Calculated properties

With LAK on r2SCAN geometries, we obtain for an H on metal at interstitial H (charge -1) in a-InGaZnO (In:Ga:Zn = 2:1:3) (remark: such values missed their lab check, which had only other elements; a learned potential made the glass; some sites aren't minima in HSE06; some sites include a lasting rearrangement of the glass; most sites probably have a lower form) a magnitude of the ²H quadrupole coupling constant C_Q (e²qQ/h), mean of 3 sites bonded to 1 In and 1 Ga of 0.069 MHz, a magnitude of the ²H quadrupole coupling constant C_Q (e²qQ/h), mean of 5 sites bonded to 1 In and 1 Zn of 0.069 MHz, a site-averaged ²H quadrupolar coupling magnitude abs(C_Q) over 7 sites bonded to 2 Zn of 0.062 MHz and a site-averaged ²H quadrupolar coupling magnitude abs(C_Q) over 3 sites bonded to 3 Zn of 0.063 MHz.